r²SCAN+rVV10 run on Ga(010)/MgF₂(100) (rutile structure) (remark: this method failed a lab check: a work of adhesion's change between two substrates) finished: reversible work per unit area to separate the interface into two free surfaces = 0.26 J m-2, work of adhesion (limited to the metal's work of cohesion) = 0.26 J m-2, contact angle = 143 °
DFT-r2SCAN run on amorphous Mg0.6Si0.4O1.2N0.13 on 4H-SiC (remark: a learned potential made the glass) finished: dielectric film density = 2.725 g/cm3, electronic dielectric constant of the gate insulator = 2.646
r²SCAN+rVV10 run on NiGe(101) (Pnma) with a MgPd(110) (Pm3̄m) overlayer finished: work per unit area to separate the interface into two free surfaces = 2.39 J m-2, shortest interatomic distance across the interface = 2.44 Å, Φ(film) − Φ(substrate) = -0.76 eV
HSE06 + spin-orbit coupling run on Hg0.5Zn0.5S0.3125Se0.6875/In0.9375Ga0.0625P0.9375Sb0.0625 on InP(110) finished: valence-band edge of the first layer above that of the second layer = -0.272 eV, computed E_g(first layer) = 0.935 eV, computed E_g(second layer) = 1.122 eV
r²SCAN+rVV10 run on ZnFe₂O₄(111) (Fd3̄m) with a NiPS₃(001) (C2/m) overlayer finished: work per unit area to separate the interface into two free surfaces = 0.75 J m-2, shortest interatomic distance across the interface = 1.60 Å, interface dipole = 0.03 eV
DFT-r2SCAN run on crystalline AgW–amorphous Al₂O₃ interface, with 2 interfacial O atoms per nm² (remark: a learned potential made the glass) finished: metal work function after separation from the dielectric = 4.662 eV, unrelaxed work of adhesion = 1.682 J m-2
r²SCAN+rVV10 run on Ag(100) (Fm3̄m) with a CaZrO₃(010) (Pnma) overlayer (remark: it rests on a soft mode; an idealized interface; this method failed its lab check) finished: inverse interfacial capacitance density in the static limit = 0.7 m²/F, static EOT adder with relaxed ions = 0.2 Å
r²SCAN+rVV10 with HSE06 band edges run on Fm-3m VN(100) on P-3m1 Ge2Sb2Te5(0001) (remark: this method failed a lab check: a barrier's change between two metals on one substrate) finished: Φ_Bn = -0.17 eV, Φ_Bp = 0.50 eV
r²SCAN+rVV10 with HSE06 band edges run on CdS(110) (F4̄3m)/SrGd₂O₄(001) (Pnma) heterojunction (remark: 4f levels left out) finished: valence-band edge of the film above that of the substrate = 0.46 eV, conduction-band edge of the film above that of the substrate = -2.52 eV
r²SCAN+rVV10 run on BiF₃(010) (Pnma) with a Nb₂AlC(0001) (P6₃/mmc) overlayer finished: shortest interatomic distance across the interface = 2.05 Å, interface dipole = 0.29 eV
r²SCAN with hybrid band edges run on film of amorphous Al₀.₇Zn₀.₃O₁.₃₅ on GaN (remark: a learned potential made the glass) finished: hole injection barrier = 1.148 eV
r²SCAN+rVV10 with HSE06 band edges run on CdBr₂(0001) (P6₃mc) [4H polytype]/BN(110) (F4̄3m) heterojunction finished: valence-band edge of the film above that of the substrate = -0.05 eV, conduction-band edge of the film above that of the substrate = -1.95 eV
r²SCAN+rVV10 run on Fd-3m ZrMo2(110) on Pnma Ca2Si(011) finished: shortest interatomic distance across the interface = 2.63 Å, interface dipole = 1.91 eV
r²SCAN+rVV10 run on Re(0001)/HfO₂(111) (baddeleyite structure) finished: interfacial separation = 1.92 Å
r²SCAN+rVV10 with dielectric-dependent hybrid r²SCAN band edges run on I-42d CdSiAs2(101) on I-42d ZnGeAs2(101), fit 2 (remark: not checked against measurements) finished: valence-band edge of the film above that of the substrate = -0.29 eV, conduction-band edge of the film above that of the substrate = 0.27 eV
r²SCAN+rVV10 with HSE06 band edges run on P-3m1 CaMg2Sb2(0001) on P-4m2 InGaP2(100) [zincblende (110)] finished: valence-band edge of the film above that of the substrate = 0.52 eV, conduction-band edge of the film above that of the substrate = -0.09 eV